Calculated properties

At the PBE+D3(BJ) level, GeSbSe (Pnna, No. 52) (ε_biax = -0.75% in the (001) plane) shows a lattice constant a of 5.338 Å, a lattice constant b of 10.71 Å, a lattice constant c of 12.00 Å, a density of 5.296 g/cm³, a mean distance to the nearest neighbour of 2.482 Å and a shortest distance from Se to its first shell of neighbours of 2.392 Å.

At the PBE level, FePtNi (P3m1, No. 156) (using the FeCoNi cell parameters) shows a theoretical band gap of 0.00 eV.